Mo6CaS8 [R-3, No. 148], under uniaxial strain of +0.8% in the [0001] direction; GFN1-xTB (tight binding); density of states within about 0.4 eV of the Fermi energy 0.558 states/eV per atom; strain energy per atom 0.513 meV per atom; uniaxial normal stress (compression negative) 1.181 GPa
HfZr2Ta3N6 [Pmm2], -1% biaxial strain in the (010) plane; GGA-PBE; density of states within about 0.4 eV of the Fermi energy 0.367 states/eV per atom; strain energy per atom 4.973 meV per atom; ⟨σ_∥⟩ (tension positive) -7.083 GPa
Fe2AsBr [P-6m2, No. 187], FM spin arrangement; GGA-PBEsol; density of states within about 0.4 eV of the Fermi energy 1.005 states/eV per atom; near-E_F spin polarization -45.72 %; max. atomic spin moment m_s 1.872 Bohr magnetons
IrNi2Cu [Cmcm, No. 63]; GGA-PBE; density of states within about 0.4 eV of the Fermi energy 1.361 states/eV per atom; near-E_F spin polarization -5.75 %; max. atomic spin moment m_s 0.221 Bohr magnetons; energy relative to the ordered Pmmm structure -9.177 meV per atom
Nb3WO8 [Cmmm, No. 65], at a pressure of 3 GPa; optB88-vdW; density of states within about 0.4 eV of the Fermi energy 0.448 states/eV per atom
HfNb5CN5 [P3m1, No. 156], at a pressure of 4 GPa; TPSS; density of states within about 0.4 eV of the Fermi energy 0.399 states/eV per atom
GeSi5C5Sn [Pm, No. 6], under biaxial strain of +2% in the (001) plane; PBE+D3(BJ); density of states within about 0.4 eV of the Fermi energy 0.099 states/eV per atom; strain energy per atom 10.12 meV per atom; ⟨σ_∥⟩ (tension positive) 6.486 GPa
AuCu5Sn4Bi2 [Cm, No. 8], under biaxial strain of -2.25% in the (001) plane; LDA; density of states within about 0.4 eV of the Fermi energy 0.378 states/eV per atom